{"formula": "Na2Pb(SeO4)2", "sg": "R-3m", "xc": "HSE", "calculated band gap [eV]": 5.01}
{"formula": "NaMgSbSe3", "sg": "#11", "xc": "r²SCAN+rVV10", "formation energy per atom [eV atom⁻¹]": -0.96}
{"formula": "Ba8As3PBr4", "sg": "#166", "xc": "r²SCAN+rVV10 shifted to the HSE06 gap", "long-wavelength limit of the optical refractive index n_∞": 2.36, "high-frequency dielectric constant ε_∞": 5.55, "refractive index at 589 nm": 2.72, "long-wavelength birefringence": 0.024, "Δn(589 nm)": 0.029, "lowest photon energy with direct absorption coefficient α_dir ≥ 1 μm⁻¹ [eV]": 1.80}
{"formula": "RhPt5", "sg": "#65", "xc": "r²SCAN", "DOS at E_F with SOC [per eV per atom]": 1.26, "binding energy per atom relative to free atoms (SOC included) [eV atom⁻¹]": 5.18}
{"formula": "LaIn2Ge", "sg": "P4mm", "xc": "r²SCAN", "modulus of the indium nuclear quadrupole coupling e²Qq/h [MHz]": 108, "highest zero-field quadrupole resonance frequency of the In nuclei [MHz]": 16.6, "V_zz(Ge) [×10²¹ V/m²]": 6.94, "EFG asymmetry parameter η at the Ge site": 0.00, "modulus of the germanium nuclear quadrupole coupling e²Qq/h [MHz]": 32.9, "highest zero-field quadrupole resonance frequency of the Ge nuclei [MHz]": 5.48}
{"formula": "Hf2NbNi", "sg": "#123", "xc": "r²SCAN", "real dielectric function ε_1(633 nm)": -13, "imaginary part of the dielectric function at 633 nm": 20}
{"formula": "MgCu2In", "sg": "#225", "xc": "r²SCAN", "real dielectric function ε_1(633 nm)": 4.4, "imaginary part of the dielectric function at 633 nm": 36}
{"formula": "PuCoSn", "sg": "#189", "xc": "r²SCAN", "V_zz(Sn) [×10²¹ V/m²]": 6.35, "EFG asymmetry parameter η at the Sn site": 0.51}
{"formula": "C12H17NO3", "sg": "#2", "xc": "r²SCAN+rVV10", "V_zz(N) [×10²¹ V/m²]": -5.89, "EFG asymmetry parameter η at the N site": 0.35, "modulus of the nitrogen nuclear quadrupole coupling e²Qq/h [MHz]": 2.91, "highest zero-field quadrupole resonance frequency of the N nuclei [MHz]": 2.44}
{"formula": "YAg2SnSe4", "sg": "#10", "xc": "r²SCAN", "CIE L*": 60, "a* coordinate in CIELAB color space": 6, "CIE 1976 b* coordinate": -7, "CIELAB chroma C*": 10}
{"formula": "Hf2Pd2Cu2InAl", "sg": "#115", "xc": "r²SCAN", "plasma frequency [eV]": 4.03, "rms electron group velocity at E_F [×10⁵ m/s]": 5.36, "ρ·λ [×10⁻¹⁶ Ω m²]": 17.1, "minimum plasma energy ħω_p [eV]": 3.79, "maximum plasma frequency [eV]": 4.14, "figure of merit ρλ along the optimal transport axis [×10⁻¹⁶ Ω m²]": 16.2}
{"formula": "K2Np3O8(SeO3)2", "sg": "#2", "xc": "r²SCAN+U", "mean Bader effective charge Q_B of K [e]": 0.90, "mean Bader effective charge Q_B of Np [e]": 2.91, "mean Bader effective charge Q_B of Se [e]": 2.09, "mean Bader effective charge Q_B of O [e]": -1.05}
{"formula": "RbRhUSe3", "sg": "#63", "xc": "r²SCAN+rVV10", "first-neighbor distance r(Rh–Se) [angstrom]": 2.44, "first-neighbor distance r(U–Se) [angstrom]": 2.81, "first-neighbor distance r(Rb–Se) [angstrom]": 3.40}
{"formula": "Ag2In2Bi", "sg": "#127", "xc": "r²SCAN", "V_zz(Bi) [×10²¹ V/m²]": -3.44, "EFG asymmetry parameter η at the Bi site": 0.00, "modulus of the bismuth nuclear quadrupole coupling e²Qq/h [MHz]": 35.1, "highest zero-field quadrupole resonance frequency of the Bi nuclei [MHz]": 5.86}
{"formula": "Y3PdTe2", "sg": "#12", "xc": "r²SCAN+rVV10", "average imaginary part of the interband relative permittivity (800–2500 nm)": 19}
{"formula": "BaPtAs2", "sg": "#63", "xc": "r²SCAN", "DOS(E_F) [per eV per atom]": 0.32}
{"formula": "AlSiAs3", "sg": "#62", "xc": "r²SCAN", "r2SCAN band gap before spin-orbit correction [eV]": 0.20}
{"formula": "AgPbOBr", "sg": "P4/nmm", "xc": "HSE", "calculated direct band gap [eV]": 1.19, "bandgap calculated with spin–orbit coupling (SOC) [eV]": 1.28, "calculated direct band gap with SOC [eV]": 1.28}
{"formula": "Ba2ZnIn2", "sg": "#12", "xc": "r²SCAN", "elastic constant C46 [GPa]": -0.5}
{"formula": "HfRhCuGa", "sg": "#216", "xc": "r²SCAN", "first-neighbor distance r(Cu–Ga) [angstrom]": 2.70, "first-neighbor distance r(Hf–Rh) [angstrom]": 2.70}
{"formula": "Sc10Ga3Bi3", "sg": "#189", "xc": "r²SCAN", "ρλ product along the least favorable axis [×10⁻¹⁶ Ω m²]": 49.0, "current spin polarisation P [%]": 19}
{"formula": "Y2Pd3Al5", "sg": "#72", "xc": "r²SCAN", "remark": "metallic, and in good metals electrons carry most of the heat", "Pugh's ductility index (B/G)": 2.55, "longitudinal speed of sound [km s⁻¹]": 5.38, "transverse elastic wave velocity v_t [km s⁻¹]": 2.73, "v_m [km s⁻¹]": 3.06, "Debye temperature θ_D [K]": 345, "minimal lattice thermal conductivity (k_min) [W/m·K]": 0.86}
{"formula": "Ba5Pd2", "sg": "#15", "xc": "r²SCAN", "mean atomic volume [A^3/atom]": 43.0}
{"formula": "RhIrGa4", "sg": "#141", "xc": "r²SCAN", "mean Bader basin volume V_Bader of Rh [Å3]": 20.6, "mean Bader basin volume V_Bader of Ir [Å3]": 23.4, "mean Bader basin volume V_Bader of Ga [Å3]": 14.2}
{"formula": "chromium(III) selenide", "sg": "#166", "xc": "HSE", "calculated band gap [eV]": 0.48}
{"formula": "LaPd2Zn10", "sg": "Fmmm", "xc": "r²SCAN", "hyperbolic bandwidth [eV]": 0.00, "average imaginary part of the interband relative permittivity (800–2500 nm)": 55}
{"formula": "NbVGaC", "sg": "#164", "xc": "r²SCAN", "V_zz(Nb) [×10²¹ V/m²]": 4.57, "EFG asymmetry parameter η at the Nb site": 0.00, "modulus of the niobium nuclear quadrupole coupling e²Qq/h [MHz]": 35.4, "highest zero-field quadrupole resonance frequency of the Nb nuclei [MHz]": 5.90, "V_zz(V) [×10²¹ V/m²]": 0.53, "EFG asymmetry parameter η at the V site": 0.00}
{"formula": "BaCu4O4", "sg": "#125", "xc": "HSE", "calculated band gap [eV]": 0.00}
{"formula": "Rb2PaTe3O12", "sg": "#166", "xc": "r²SCAN", "DOS(E_F) [per eV per atom]": 0.081}
{"formula": "Zr4RhCu3", "sg": "#166", "xc": "r²SCAN", "formation energy per atom [eV atom⁻¹]": -0.29}
{"formula": "Th5Sn4", "sg": "P63/mcm", "xc": "r²SCAN", "per-atom electron population of the occupied Sn(5p) states": 2.7, "DOS-weighted average of E − E_F over occupied Sn 5p states [eV]": -1.92}
{"formula": "BiMnSbO6", "sg": "#163", "xc": "r²SCAN+U", "m_e* in the ab plane [m_e]": 1.7, "effective mass of electrons along the crystallographic c axis [m_e]": 0.97}